DFT results

- Ti2Sn2Te3SSe4, freestanding sheet: PBEsol (remark: doubtful: it includes the strain energy of another functional's geometry) E_mix (reference: TiSnS2Se2 and TiSnTe2Se2 sheets of the same type) -0.657 meV atom⁻¹